surface reaction NbCl5_ad → NbCl4_ad + Cl_ad on Si-terminated NbSi2(10-12) in the presence of 16.9 coadsorbed Nb per nm², 1.53 nm² cell | harmonic transition-state theory on RPBE//rev-vdW-DF2 (remark: the surface itself rearranges; the layer rearranges into a lower form than its reference; an adsorbed state may be short-lived; it may split as it lands; counts from the reactant's rearranged layer; the top may be too high, as its layer is in a higher form than the reactant's; the layer is metastable; only an estimate, as no saddle converged; may be too fast, as any rise to the separated fragments isn't counted) | 200 °C forward rate constant, log10(k/s⁻¹): 10.4 | 300 °C forward rate constant, log10(k/s⁻¹): 10.8 | 400 °C forward rate constant, log10(k/s⁻¹): 11.0
cubic BN (F-43m) with Zn on 6.25% of the B sites (5.3×10²¹ cm⁻³), periodic array of neutral dopants, at the undoped r2SCAN lattice | r²SCAN (remark: not checked against measurements) | direction-averaged linear strain of the lattice at zero stress: 1.704 % | lattice strain Δa/a_0 normalised by the number of dopant atoms per unit volume: 3.20 Å3 | calculated change in E_g due only to the lattice strain from the dopants: -0.067 eV
fluorinated monoclinic HfO2(001), with 7.6 bridging F per nm², then modified (added HF: 0.9 per nm²), recoil ejection of OH from the surface, kick along the outward normal to the group OH as a whole, which has 2 O-Hf bonds to the surface and whose O lies 0.96 Å below the highest atom, 1.06 nm² cell at 0 K, one trajectory after a recoil of 7.634 eV | r2SCAN molecular dynamics | maximum attractive force on the departing OH: 4.73 eV/Å | Δz(OH) at peak force: 0.71 angstrom | angle between the OH velocity and the surface normal at the moment of escape: 17 deg | in-plane translational energy of OH on leaving the surface: 0.06 eV | rotational and vibrational kinetic energy of OH on leaving the surface: 0.11 eV | substrate kinetic energy as OH escapes from the surface: 0.34 eV
tungsten (Pm-3n, No. 223), I trapped at a vacancy, the lowest of the inequivalent W sites, I next to 14 W | r²SCAN | I vibrational energy ħω (lowest of three modes, frozen host lattice): 11 meV | intermediate ħω of the three localized I modes in a rigid host lattice: 11 meV | highest I vibrational frequency ħω in the rigid-lattice approximation: 29 meV
SiO2(101) (α-cristobalite, single SiOH: 4.9 nm⁻²), surface O atom (bonded to Si, and to Y of the adsorbate; 0.2 Å below the adsorbate-free surface's top heavy atom) beside the adsorbed product of the step O-Y(MeCp)2* + O3 → O-Y(MeCp)(MeCpO3)* (earlier: Y(MeCp)3 binds at O-H and loses MeCp as MeCpH), coverage 0.61 per nm² | HSE06 ΔSCF on r2SCAN+rVV10 geometries (remark: its lab check passed, but had no case like this; the product may have lower forms) | O 1s core-level binding energy (CLBE, from the surface's pre-adsorption vacuum level, aligned to one measured peak): 535.88 eV | binding energy offset of the oxygen 1s photoemission peak from the substrate's own peak: -2.07 eV
polar orthorhombic (Pca21) HfO2 with La on 12.5% of the cation sites and Mo on 6.25% of the cation sites, stress-free, one quasi-random Hf26La4Mo2O64 cell, single domain, axis 1 the long one and 3 along the polarization as counted from fluorite | LDA (remark: not checked against measurements) | stiffness tensor element c44: 77 GPa | stiffness tensor element c55: 68 GPa | stiffness tensor element c66: 102 GPa
amorphous In-Ga-O with In:Ga = 1:2, O atom (bonded to 2 In and 1 Ga; 3.80 Å from the defect) at interstitial H (charge +1; as a hydroxyl; nearest metals In at 2.5 Å, In at 2.5 Å, In at 2.7 Å, Ga at 2.7 Å and Ga at 2.7 Å) | r²SCAN (remark: such values missed their lab check; a learned potential made the glass) | oxygen-17 quadrupolar coupling C_Q: 5.20 MHz | asymmetry parameter η of the electric field gradient tensor: 0.27
SiMe3(NHSiMe3) adsorbed on fluorinated rutile TiO2(110), with 5.2 terminal F and 5.2 bridging F per nm², coverage 0.87 per nm², reacted: Si2C6H19NF (with F from the surface, unbound), 1 Si-C bond opened and 1 C-N bond formed | RPBE-D3//r2SCAN+rVV10 (remark: not checked against measurements; electrons probably enter the slab's conduction band, so it's sensitive to the cell and method; depends on the slab's thickness; the surface is metastable, as it has a lower form; other products may be lower) | reactive adsorption energy relative to the gas-phase molecule (negative = exothermic): -2.26 eV
gaseous Cu(CO), name: carbonylcopper | G0W0@ωB97X-D3(BJ)//ωB97X-D3(BJ) (remark: not checked against measurements) | electron binding energy of occupied level 1, numbered downward from the highest with degenerate levels taken together: 6.6 eV | electron binding energy of occupied level 2, numbered downward from the highest with degenerate levels taken together: 9.7 eV | electron binding energy of occupied level 3, numbered downward from the highest with degenerate levels taken together: 9.9 eV | electron binding energy of occupied level 4, numbered downward from the highest with degenerate levels taken together: 10.2 eV | electron binding energy of occupied level 5, numbered downward from the highest with degenerate levels taken together: 15.2 eV | electron binding energy of occupied level 6, numbered downward from the highest with degenerate levels taken together: 15.6 eV
reaction Ru(CH2CHCHCH2)(PhEt)* + O* → Ru(cyclo[C(CHCH3)CHCHCHCHCH])(CH2CHCHCH2)* + OH* on Ru(0001) precovered with 7.5 O per nm², 1.59 nm² cell, PhEt: ethylbenzene | rev-vdW-DF2 (remark: this method missed its lab check on clean surfaces' barriers; an adsorbate's ring lies on the surface, and has nearly left its metal; an adsorbed state may be short-lived; the barrier may be far too high, as the path may not begin at the reactant's lowest pose; the barrier may be too low, as DFT didn't follow the whole path) | barrier height from the separately adsorbed reactants: 1.25 eV
diamond cubic Si (Fd-3m), Au on Si's site next to B on Si's site, net spin 1 μB at charge +1 and 2 μB at charge 0 | HSE06 (remark: the spin is unsure; such values missed their lab check) | 0 K emission peak width (FWHM) for capture of a CBM electron by the +1 charge state: 0.10 eV | FWHM at 0 K of the luminescence from hole capture by a centre of charge 0: 0.10 eV
reaction SiF3-OTi(OH)3 + H2O (aqueous Si–O cleavage, Ti silicate cluster model), 3 further explicit waters, in pure water, associative path | ωB97M-V/SMD//B3LYP-D4 (remark: this method missed its lab check; the vibrations don't confirm a saddle; the metal has fewer neighbors than in many solids, so may react far more easily than its film; the metal may hold too few waters; forms with a further bridge, which can be much lower, were left out) | in vacuo electronic energy contribution to the free energy of activation at 25 °C: 11.1 kJ/mol | implicit-solvent correction to the activation free energy at 25 °C: 55.3 kJ/mol | zero-point component ΔE_ZPE of the Gibbs activation energy at 25 °C: -10.8 kJ/mol | ΔH‡_thermal (25 °C, excl. ZPE): 2.3 kJ/mol | −TΔS contribution to ΔG‡ at 25 °C: -6.8 kJ/mol